Calculated properties

- AlGaNP in Pmm2, oxygen substituting for phosphorus (O_P), 12.5% O: PBEsol lattice parameter a 3.293 angstrom, b 3.470 angstrom, cell length c 5.133 angstrom, average distance from the dopant site to its 4 nearest neighbors 2.288 angstrom, relative variation of the volume per atom -2.698 %
- Ni2RbK3O4 in Amm2: PBE longitudinal sound velocity vl (polycrystalline) 3.869 km/s, transverse elastic wave velocity in the polycrystal 2.130 km/s, elastic Debye temperature θD 254.2 K
- ZrHfSrBaO6 in Pmmm: PBEsol (remark: doubtful: the cell and its end members may not have kept one structure) ΔH_mix relative to BaSrHf2O6 (P4/mmm) and BaSrZr2O6 (P4/mmm) -0.131 meV/atom
- ordered Zr0.75Ti0.25C in Pm-3m, chlorine substituting for carbon (Cl_C) (next to 6 Zr), 1 in 16: r2SCAN ΔE_sub 0.4 eV
- ordered W0.5Mo0.5N in P3m1: r2SCAN mean density of states in a window of roughly ±0.4 eV centred on EF 0.376 states/eV per atom
- Zr2InN in P63/mmc: PBEsol mean density of states in a window of roughly ±0.4 eV centred on EF 0.398 states/eV per atom
- SnVS4 in C2/m, 2D form, 2 layers: r²SCAN+D3(BJ) net spin moment 0.2 μB per atom
- ordered Ga0.2Al0.8P in I-4, (100)-oriented surface, 17.4 Å film: PBE EA 4.6 eV